Q: What does PBEsol ΔSCF on r2SCAN+rVV10 geometries give for a C atom (bonded to 3 H and N; one of 6 alike) of intact adsorbed Al(NMe2)3 on Si(100)(2×1) with 0.5 ML OH and 0.5 ML H paired on each dimer, with OH confined to one side of the row (adsorbed at an areal density of 0.85/nm²) (remark: not checked against measurements; the surface is metastable, as it has a lower form; at best metastable, as a reacted form is lower)?
A: The C 1s binding energy shift relative to C bonded to 3 H and N in gas-phase Al(NMe2)3 is -1.28 eV.

Q: What does HISS give for oxygen vacancy near the Al2O3/Ge(001) interface (depth 0.6 Å in the amorphous Al2O3 from interface 2, the bottom (001) face of Ge against Al2O3, site with 1 Al + 2 Ge neighbours) (remark: one site in one model; one charge is only metastable; includes a wider rearrangement of the stack; not converged with the cell's size; the same calculation in HSE06 missed its lab check)?
A: The E_t − E_v (0/-2), Ge is 1.13 eV.

Q: What does ωB97M-V//ωB97X-D3(BJ) give for the gas-phase dissociative electron attachment e⁻ + Si(OMe)3(acac) → Si(OMe)3 + acac⁻ (acac: acetylacetonato) (remark: not checked against measurements)?
A: The 0 K thermochemical limit for the reaction is 1.78 eV.

Task: estimate the HSE06 on r2SCAN+rVV10 geometries result for monoclinic (P21/c) ZrO2 with Al on 6.25% of the cation sites and W on 3.12% of the cation sites (stress-free, one quasi-random Zr29Al2WO64 cell) (remark: not checked against measurements).
Answer: highest occupied level relative to that of the polar Pca2_1 phase, aligned at the anions 0.06 eV and conduction band minimum relative to that of the polar Pca21 phase (aligned at the anions) -0.14 eV

Q: What does r2SCAN ΔSCF on r2SCAN+rVV10 geometries give for a C atom (in C12H33HfN4; bonded to 3 H and N; C-N 1.48 Å) of reacted Hf(NEtMe)4 (turned into C12H33HfN4 (with H from the slab, on O)) on Si3N4(0001) (β phase, OH: 6.0 nm⁻², NH: 6.0 nm⁻²) (adsorbed at an areal density of 0.67/nm²) (remark: its lab check passed, but had no case like this; the surface is metastable, as it has a lower form; other products may be lower)?
A: The C 1s BE (vs. E_vac of the adsorbate-free surface, one-point calibration to experiment) is 291.68 eV.

Q: What does r2SCAN with HSE06 band edges give for carbon replacing aluminum in monoclinic Al7GaN8 (No. 8) (ordered compound, not a random alloy, Wyckoff site 4b, 4 × N at d_avg = 1.89 Å) (remark: a charge may not be stable; an unsure finite-size correction; the host's gap may be too narrow; this method missed its lab check)?
A: The (2−/3−) defect level above the top of the valence band is 5.11 eV and the (2−/3−) defect level below the bottom of the conduction band is 0.12 eV.

Task: estimate the r2SCAN result for interstitial H in non-crystalline In-W oxide of metal ratio In:W = 14:1 (number of atoms: 156, sample index: 6) (remark: a learned potential made the glass; not checked against measurements; the RPA puts such levels lower in energy).
Answer: conduction band minimum minus the (+1/-1) transition level from the lowest formation energy over sites in each charge state (only the hydride included for -1) -1.42 eV

Task: estimate the rev-vdW-DF2 result for the band of the O-H stretch of hydrogen-bonded OH bonded to three Al (the lower in wavenumber of 2 such; one mode per cell) at the reacting site after the step O-H* + HfCl4 → O-HfCl3* + HCl on hydroxyl-covered α-Al2O3(1-102) with terminal OH at 4.1/nm² and bridge-bonded OH at 4.1/nm² (simulation cell of 1.2 nm²) (remark: not checked against measurements; the product may have lower forms).
Answer: I_IR per cell (E ⊥ surface) 120 km/mol

Q: What does rev-vdW-DF2 give for CCHCCC* → CCHCC* + C* on Al/Ru-terminated RuAl(110)?
A: The C–C distance at the transition state (breaking bond) is 1.95 Å, the ν_imag of the transition state (magnitude, slab frozen) is 479 cm⁻¹, the net Bader charge of the adsorbate at the transition state is -2.15 e and the zero-point energy contribution to the forward activation barrier is -0.05 eV.

Task: estimate the G0W0@ωB97X-D3(BJ)//ωB97X-D3(BJ) result for gaseous RuOBr2 (name: dibromooxoruthenium) (remark: not checked against measurements; a ground state's spin is unsure).
Answer: ionisation energy of occupied level 1, counted from the highest, degenerate levels grouped 9.6 eV, ionisation energy of occupied level 2, counted from the highest, degenerate levels grouped 10.0 eV, ionisation energy of occupied level 3, counted from the highest, degenerate levels grouped 10.9 eV, ionisation energy of occupied level 4, counted from the highest, degenerate levels grouped 11.5 eV, ionisation energy of occupied level 5, counted from the highest, degenerate levels grouped 11.7 eV and ionisation energy of occupied level 6, counted from the highest, degenerate levels grouped 12.3 eV

Task: estimate the harmonic transition-state theory on RPBE//rev-vdW-DF2 result for the reaction CH3CH2O* → CH3CHO* + H* on Ni(111).
Answer: log10 of the rate constant of the forward reaction in s⁻¹ at 200 °C 4.1, log10 of the rate constant of the forward reaction in s⁻¹ at 300 °C 5.7, log10 of the rate constant of the forward reaction in s⁻¹ at 400 °C 6.8 and log10 of the reverse rate coefficient in s⁻¹ per surface site at 300 °C, for unit coverages of the reacting species 8.3

Q: What does r2SCAN give for an O atom (bonded to 2 Ga and 1 Zn; 2.45 Å from the defect) at an O vacancy holding one H (charge +1; as H on metal; the missing O was bonded to 2 Ga and 1 Zn; nearest metals Ga at 1.8 Å, Ga at 1.9 Å, Zn at 2.6 Å, Zn at 2.9 Å and Ga at 3.3 Å) in amorphous oxide of Ga and Zn in the atomic ratio 1:1 (remark: such values missed their lab check; a learned potential made the glass)?
A: The ¹⁷O C_Q is 5.17 MHz and the η_Q is 0.32.

Task: estimate the G0W0@ωB97X-D3(BJ)//ωB97X-D3(BJ) result for gaseous PhCF3 (name: trifluoromethylbenzene) (remark: not checked against measurements).
Answer: ionisation energy of occupied level 23, counted from the highest, degenerate levels grouped 37.8 eV and ionisation energy of occupied level 24, counted from the highest, degenerate levels grouped 40.5 eV

Q: What does r2SCAN on r2SCAN+rVV10 geometries give for a Cl atom (in ClF; bonded to F, and to La of the surface) of reacted ClF3 (split into ClF (on La) and 2 × F (on La)) on bare (0001)-oriented slab of hexagonal La2O3 (adsorbed at an areal density of 0.83/nm²) (remark: other products may be lower; a little less sure, as it converged slowly)?
A: The Bader charge on Cl in the core-hole state, including the charge of the hole is 0.52 e and the screening electrons gained by the adsorbate with the core hole (Bader count, which overstates charge transfer) is 0.63.

Q: What does HSE06 give for a defect pair of carbon replacing nitrogen and nitrogen on the oxygen site in sinoite (Si2N2O) (charge +1, spin 1/2, about C1 symmetry, nucleus: Si with 4 N at 1.69 to 1.87 Å, 1.87 Å from the atom with the most spin) (remark: the isotropic part lacks core polarization)?
A: The isotropic ²⁹Si hyperfine parameter A_iso is 14.7 MHz and the A_dip(²⁹Si) (A∥ = A_iso + 2A_dip) is -0.65 MHz.

Q: What does HSE06 give for Ta_S defect in a free-standing 2H-MoS2 monolayer?
A: The stable charge state at midgap Fermi level is 1 e, the q_max (stable charge states) is 1 e and the lowest thermodynamically stable charge state is 0.00 e.